Simulation summary

## CoPdNi2 (space group I-4m2), (100) surface, 8.9 Å film
HISS results
remark: doubtful: the cells may be in different spin or electronic states, so their differences needn't come from the stated change
DOS near E$_{F}$ (about ±0.2 eV): 0.213 states/eV per atom
near-E$_{F}$ spin polarization: -12.49 %
maximum site-projected spin moment: 2.442 μ_B

## V$_{5}$Se$_{4}$ (space group I4/m), (110)-oriented surface, 6.5 Å film
r2SCAN results
remark: doubtful
DOS near E$_{F}$ (about ±0.2 eV): 0.417 states/eV per atom
near-E$_{F}$ spin polarization: 62.08 %
maximum site-projected spin moment: 1.862 μ_B